ordered Mg1.5Zn1.5As2 [Cm, monoclinic] was studied in r²SCAN, where its electron mass (at 11° from c) equals 0.13 m_e and its electron mass (across that direction) equals 0.17 m_e.

Within r2SCAN+U+rVV10, Co2MnO6 [Cmce] is found to have an electron mass (along a) of 1.7 m_e, an electron mass (along b) of 1.8 m_e and an electron mass (along c) of 30 m_e.